First-principles data

| Compound | Symmetry | Case | Method | Surface energy σ [J/m2] |
|---|---|---|---|---|
| (110)-oriented GaNi surface | P2_13, cubic | spin polarization neglected | DFT-r2SCAN | 1.72 |